* orthorhombic H1 I2 La1 (Cmcm): r²SCAN+D3(BJ) CBM effective mass 1.30 m₀